First-principles data

When hafnium-site indium in HfO₂ [No. 29] (μ_tot(q = -1) = 0 μB, μ_tot(q = -2) = 1 μB) is calculated with HSE06 (remark: one charge is never the lowest (negative U)), the configuration-coordinate difference ΔQ between the q = -1 and q = -2 equilibrium geometries is 2.16 amu^½ Å and the largest single-atom relaxation between charge states -1 and -2 is 0.24 Å.

We ran HSE06 on an O vacancy near the interface of ZrO2/SiO2 on Si(001) (2.3 Å into the amorphous SiO2 from interface 3, the second interface of SiO2 with ZrO2, at a site bonded to 2 Si) (remark: one site in one model; a metastable level; includes a wider rearrangement of the stack; not converged with the cell's size; this method missed its lab check; includes rebonding) and found that its configuration-coordinate difference ΔQ between the +2 and +1 charge states is 14.5 amu^½ Å.

When Sc on Si's site in 3C-SiC [F-43m] (net spin 0 μB at charge +1 and 1 μB at charge 0) is calculated with r2SCAN (remark: the spin is unsure; may be a broken-symmetry spin state; one charge would lose its carrier to a band), the configuration-coordinate difference ΔQ between the q = +1 and q = 0 equilibrium geometries is 1.01 amu^½ Å and the largest single-atom relaxation between charge states +1 and 0 is 0.14 Å.

When hafnium-site strontium in HfZrO₄ [No. 7] (μ_tot(q = -1) = 1 μB, μ_tot(q = -2) = 0 μB) is calculated with HISS (remark: one charge is never the lowest (negative U)), the configuration-coordinate difference ΔQ between the q = -1 and q = -2 equilibrium geometries is 3.25 amu^½ Å and the largest single-atom relaxation between charge states -1 and -2 is 0.29 Å.

We ran DD-r2SCAN on aluminum-site rhenium in AlN (μ_tot(q = +3) = 1 μB, μ_tot(q = +2) = 2 μB) and found that its configuration-coordinate difference ΔQ between the q = +3 and q = +2 equilibrium geometries is 1.15 amu^½ Å and its largest single-atom relaxation between charge states +3 and +2 is 0.08 Å.

When the sulfur vacancy in zinc blende ZnS [No. 216] (μ_tot(q = +1) = 1 μB, μ_tot(q = 0) = 0 μB) is calculated with HSE06 (remark: one charge is never the lowest (negative U)), the configuration-coordinate difference ΔQ between the q = +1 and q = 0 equilibrium geometries is 9.62 amu^½ Å and the largest single-atom relaxation between charge states +1 and 0 is 0.63 Å.

We ran DD-r2SCAN on boron-site copper in cubic BN (μ_tot(q = -1) = 1 μB, μ_tot(q = -2) = 0 μB) and found that its configuration-coordinate difference ΔQ between the q = -1 and q = -2 equilibrium geometries is 0.45 amu^½ Å and its largest single-atom relaxation between charge states -1 and -2 is 0.06 Å.

When titanium-site molybdenum in tetragonal SrTiO₃ (μ_tot(q = 0) = 2 μB, μ_tot(q = -1) = 3 μB) is calculated with r2SCAN (remark: depends on the cell's size; may include a distortion of the host itself), the configuration-coordinate difference ΔQ between the q = 0 and q = -1 equilibrium geometries is 1.18 amu^½ Å and the largest single-atom relaxation between charge states 0 and -1 is 0.05 Å.

When an O vacancy near the interface of amorphous ZrO2 on amorphous SiO2 (2.7 Å into the amorphous SiO2 from interface 2, at a site bonded to 2 Si) is calculated with HSE06 (remark: one site in one model; not converged with the cell's size; this method missed its lab check; includes rebonding), the configuration-coordinate difference ΔQ between the +2 and 0 charge states is 25.6 amu^½ Å.

When Ca on Ga's site next to P on N's site in wurtzite GaN [P63mc] (net spin 0 μB at charge +1 and 1 μB at charge 0, in a metastable form at charge 0) is calculated with r2SCAN, the configuration-coordinate difference ΔQ between the q = +1 and q = 0 equilibrium geometries is 10.02 amu^½ Å and the largest single-atom relaxation between charge states +1 and 0 is 0.97 Å.

We ran r2SCAN on arsenic-site oxygen neighboring the gallium vacancy in GaAs (μ_tot(q = 0) = 2 μB, μ_tot(q = -1) = 1 μB) and found that its configuration-coordinate difference ΔQ between the q = 0 and q = -1 equilibrium geometries is 2.18 amu^½ Å and its largest single-atom relaxation between charge states 0 and -1 is 0.08 Å.

We ran r2SCAN on niobium on a lattice site in diamond (C) (μ_tot(q = 0) = 1 μB, μ_tot(q = -1) = 2 μB) and found that its configuration-coordinate difference ΔQ between the q = 0 and q = -1 equilibrium geometries is 0.28 amu^½ Å and its largest single-atom relaxation between charge states 0 and -1 is 0.02 Å.

We ran r2SCAN on silicon-site copper in Si₂N₂O [No. 36] (μ_tot(q = -2) = 1 μB, μ_tot(q = -3) = 0 μB) and found that its configuration-coordinate difference ΔQ between the q = -2 and q = -3 equilibrium geometries is 2.79 amu^½ Å and its largest single-atom relaxation between charge states -2 and -3 is 0.27 Å.

We ran HSE06 on an O vacancy near the interface of nitrided SiO2 on 4H-SiC(11-20) (0.6 Å deep in the a-SiO₂ layer measured from interface 1, bonded to 2 Si) (remark: one site in one model; one charge is only metastable; the defect moves or rebonds away from this site; this method missed its lab check; includes rebonding) and found that its configuration-coordinate difference ΔQ between the 0 and -2 charge states is 10.0 amu^½ Å.

We ran HSE06 on Ag on Si's site in zinc-blende SiGe [F-43m] (an ordered alloy, net spin 2 μB at charge -1 and 1 μB at charge -2) (remark: the spin is unsure) and found that its configuration-coordinate difference ΔQ between the q = -1 and q = -2 equilibrium geometries is 1.97 amu^½ Å and its largest single-atom relaxation between charge states -1 and -2 is 0.09 Å.

When silicon-site gallium neighboring silicon-site zirconium in α-quartz SiO₂ (net magnetization 2 μB (q = +1), 1 μB (q = 0), metastable geometry for q = +1) is calculated with HSE06 (remark: the same atoms are lower as another defect), the configuration-coordinate difference ΔQ between the q = +1 and q = 0 equilibrium geometries is 2.62 amu^½ Å and the largest single-atom relaxation between charge states +1 and 0 is 0.22 Å.